Calculated properties

crystal & case & method & remark & result \\
\hline
monoclinic P21/c Hf$_{0.5}$Zr$_{0.5}$O$_2$ doped with 18.8% Ge on the cation sites & unstressed, disorder represented by a single Hf$_{13}$Zr$_{13}$Ge$_6$O$_{64}$ quasirandom cell & HSE06 on r2SCAN+rVV10 geometries & not checked against measurements; the monoclinic phase is strongly distorted & calculated band gap (counting any defect levels) 5.17 eV \\
a 5-layer stack of GaSe in AbbA BccB CaaC AbbA BccB stacking & sites lettered from the bottom, anions in capitals & rev-vdW-DF2 with spin-orbit coupling & not checked against measurements & calculated band gap 0.93 eV \\
cerium-doped HfO$_2$, antipolar orthorhombic phase (Pbca), dopant concentration 6.25% of cation sites & in-plane cell vectors of the polar phase's (111) plane scaled by +1% biaxial strain, own orientation of lowest energy, one special quasi-random Hf$_{30}$Ce$_2$O$_{64}$ cell & HSE06 on r2SCAN+rVV10 geometries & not checked against measurements & calculated band gap (counting any defect levels) 4.03 eV \\
t-phase Hf$_{0.5}$Zr$_{0.5}$O$_2$ (P42/nmc) with 18.8% Y (cation-site basis) and 4.69% compensating O vacancies (O-site basis) & unstressed, disorder represented by a single Hf$_{13}$Zr$_{13}$Y$_6$O$_{61}$ quasirandom cell & HSE06 on r2SCAN+rVV10 geometries & not checked against measurements; the tetragonal cell is distorted, and is tetragonal only on average; nearer to cubic than to tetragonal & calculated band gap (counting any defect levels) 5.58 eV \\
ZrO$_2$ with the monoclinic P21/c structure and dual cation substitution by La (6.25%) and Nb (6.25%) & unstressed, disorder represented by a single Zr$_{28}$La$_2$Nb$_2$O$_{64}$ quasirandom cell & HSE06 on r2SCAN+rVV10 geometries & not checked against measurements & calculated band gap (counting any defect levels) 4.58 eV \\
La,Ce-codoped m-ZrO$_2$ (P21/c), 12.5% La and 6.25% Ce per cation site, compensating V_O on 3.12% of O sites & unstressed, disorder represented by a single Zr$_{26}$La$_4$Ce$_2$O$_{62}$ quasirandom cell & DFT-HSE06 & not checked against measurements & calculated band gap (counting any defect levels) 3.95 eV \\
Hf$_{0.5}$Zr$_{0.5}$O$_2$ (polar orthorhombic Pca2₁) doped with Mn on 3.12% of the cation sublattice and charge-balanced by vacancies on 1.56% of O sites & unstressed, disorder represented by a single Zr$_{16}$Hf$_{15}$MnO$_{63}$ quasirandom cell & DFT-HSE06 & not checked against measurements & calculated band gap (counting any defect levels) 3.81 eV \\
La/Nb co-substituted Pca2₁ HfO$_2$ (La on 6.25% of cation sites, Nb on 6.25% of cation sites) & (001) film, ε$_{xx}$ = ε$_{yy}$ = +2%, single SQS cell (Hf$_{28}$La$_2$Nb$_2$O$_{64}$) & r2SCAN+rVV10 & not checked against measurements & calculated band gap (counting any defect levels) 3.53 eV \\
La,Ga-codoped m-Hf$_{0.5}$Zr$_{0.5}$O$_2$ (P21/c), 6.25% La and 6.25% Ga per cation site, compensating V_O on 3.12% of O sites & unstressed, disorder represented by a single Hf$_{14}$Zr$_{14}$La$_2$Ga$_2$O$_{62}$ quasirandom cell & DFT-r2SCAN & not checked against measurements & calculated band gap (counting any defect levels) 4.39 eV \\
yttrium-doped wurtzite Al$_{0.75}$Sc$_{0.25}$N (16.7% of cation sites) & (0001) film, ε$_{xx}$ = ε$_{yy}$ = 0%, single SQS cell (Al$_{28}$Sc$_{12}$Y$_8$N$_{48}$) & r2SCAN+rVV10 & the same calculation in HSE06 missed its lab check & calculated band gap (counting any defect levels) 3.34 eV \\
perovskite SrTiO3 with 4 Ca for Sr in 8 formula units & one quasi-random cell, (001) film clamped to the lattice of LaNiO3, space group Pm & HSE06 on r2SCAN+rVV10 geometries & not checked against measurements; for one orientation of the dopants & calculated band gap 3.75 eV \\
BiAlO$_3$ in its defect-pyrochlore form & stress-free, space group Cc & HSE06 on r2SCAN+rVV10 geometries & not checked against measurements; the defect-pyrochlore cell's phonons weren't tested & calculated band gap 3.56 eV \\
polar orthorhombic (Pca21) HfO2 with Al on 6.25% of the cation sites and compensating vacancies on 1.56% of the O sites & stress-free, one quasi-random Hf30Al2O63 cell & HSE06 on r2SCAN+rVV10 geometries & not checked against measurements & calculated band gap (counting any defect levels) 5.40 eV \\
La-substituted SrTiO$_3$ perovskite (2 La replacing Sr, 1 Sr vacancy, 4-f.u. cell) & lowest arrangement found, stress-free, space group Amm2 & HSE06 on r2SCAN+rVV10 geometries & not checked against measurements & calculated band gap 3.73 eV \\
Mg/Ta co-substituted Pca2₁ HfO$_2$ (Mg on 6.25% of cation sites, Ta on 12.5% of cation sites) & unstressed, disorder represented by a single Hf$_{26}$Ta$_4$Mg$_2$O$_{64}$ quasirandom cell & DFT-HSE06 & not checked against measurements & calculated band gap (counting any defect levels) 5.15 eV \\
anatase TiO2 with 2 Mg for Ti and 4 Ta for Ti in 12 formula units & lowest arrangement found, stress-free, space group P-1 & HSE06 on r2SCAN+rVV10 geometries & not checked against measurements & calculated band gap 4.20 eV \\